DFT results

1. Ag5Al (Cmmm): DFT-PBEsol density of states within about 0.4 eV of the Fermi energy 0.299 states/eV per atom